Calculations on V₂AlC(0001) (P6₃/mmc) on Ta₃N₅(110) (Cmcm) with r2SCAN+rVV10 with HSE06 band edges (remark: this method failed a lab check: a barrier's change between two metals on one substrate) yield an Ec − EF at the interface of 0.325 eV and an EF − Ev at the interface of 1.91 eV.